First-principles data

r2SCAN+rVV10 run on single Sc atom on freestanding pristine monolayer 1T-HfSe2 (remark: not checked against measurements) finished: ΔE‡ for passage through the sheet, relative to the landing site = 2.64 eV
r²SCAN run on amorphous InGaZnO_x (In/Ga/Zn molar ratio 3/1/1), In atom (bonded to 5 O; 2.91 Å from the defect) at interstitial H (charge -1; as a hydroxyl; nearest metals Zn at 2.4 Å, In at 2.6 Å, Ga at 2.6 Å, In at 2.7 Å and In at 2.9 Å) (remark: not checked against measurements; a learned potential made the glass; metals trap two of the electrons, and in HSE06 such forms are almost never as stable as charge +1; includes a lasting rearrangement of the glass; without the cell's charged background, about 0.2 eV higher per unit of positive charge; with the core hole its sign may differ) finished: In 1s XPS binding energy shift (initial-state approximation) referenced to the mean of all In sites in the defect-free film = 0.47 eV, In 1s binding energy shift in the initial-state approximation, relative to the same atom without the defect = 0.26 eV
optB88-vdW//rev-vdW-DF2 run on the reaction CH3F* → CH3* + F* on Ni/Si-terminated NiSi(010) (axes b < a < c) (remark: not checked against measurements) finished: ΔE_rxn (species adsorbed separately) = -2.71 eV
HISS run on Sb on Si's site near the interface of SiO2 on Si(001) (model 3), 1.2 Å into the amorphous SiO2 from interface 2, at a site bonded to 4 O (remark: one site in one model; includes a wider rearrangement of the stack; not converged with the cell's size; the same calculation in HSE06 missed its lab check) finished: (+1/0) charge transition level above the Si VBM = 0.63 eV, (0/-1) charge transition level above the Si VBM = 1.10 eV